DFT results

DFT-PBEsol predicts that monoclinic Na2YScSe4 in P2/m has an elastic Debye temperature of 291.1 K.

GFN1-xTB (tight binding) predicts that orthorhombic In2Ga3BP6 in Pmm2 has an elastic Debye temperature of 351.9 K.

AM05 predicts that monoclinic NaHTe in P21/m has an elastic Debye temperature of 150.6 K.

DFT-PBEsol predicts that tetragonal Ba2Ca2BiTe2Br in I4/mmm has an elastic Debye temperature of 185.6 K.